[DFT (PBE)] NbZr3Si4 (space group Pmmm): volume = 17.6 Å³ per atom
[DFT (PBE)] ordered Sn0.5Si0.5O2 (space group C2, No. 5), biaxial ε∥ = -2%, (001) plane: volume = 18.2 Å³ per atom
[PET-OMat-S (machine-learned potential)] AuLiSb (space group P42/mmc, No. 131): volume = 22.8 Å³ per atom
[GFN1-xTB (tight binding)] Al5GaP3As3 (space group P3m1, No. 156): volume = 21.7 Å³ per atom